First-principles data

HSE gives ordered ZrS1.75Te0.25 in R3m a theoretical lowest direct bandgap of 0.760 eV, a hole effective mass (harmonic mean over directions) of 0.644 mₑ, an isotropic shear modulus μ (Hill approximation) of 27.75 GPa, a Hill-averaged Young's modulus of 68.25 GPa, a single-crystal elastic constant C11 of 77.48 GPa and a single-crystal elastic constant C12 of 22.01 GPa. rMGGAC predicts that B3 beryllium sulfide (-1% uniaxial strain along [001]) has a theoretical energy gap of 3.88 eV. In the lab, unstrained BeS (F-43m) shows a band gap of 5.5 eV. GGA-PBEsol predicts that Zn7Se4S2Te in Cm (remark: doubtful) has a direction-averaged optical dielectric constant of 7.350 and a polarization-averaged long-wavelength refractive index of 2.711. Stillinger-Weber (force field) predicts that zinc selenide (ZnSe) (+5.4% shear strain between [110] and [001]) has an E_strain of 6.426 meV per atom and a shearing stress of 1.720 GPa. HSE predicts that ordered MgGeAs0.5P1.5 in C2 (remark: doubtful: it includes the strain energy of another functional's geometry) has a MgGeP2–MgGeAs2 mixing energy (I-42d endmembers as reference) of 2.575 meV per atom. r²SCAN predicts that Ba4PI4Br in C2/m (+1.6% biaxial strain in the (100) plane, other dimensions held) (remark: without LO-TO splitting) has a highest Γ-point phonon frequency of 201 cm⁻¹. DFT-LDA gives Hf6Mo2WPd3 in Cmmm a theoretical energy gap of 0.00 eV. PET-MAD-S 1.6 (machine-learned potential) gives hcp hafnium (-1% biaxial strain in the (10-10) plane) (remark: without LO-TO splitting) a highest Γ-point phonon frequency of 120 cm⁻¹.